{"formula": "zinc-blende GaAs", "sg": "F-43m", "experiment": "bulk modulus 75.5 GPa (zincblende, 300 K)", "xc": "PET-OMat-S (machine-learned potential)", "bulk modulus [GPa]": 59}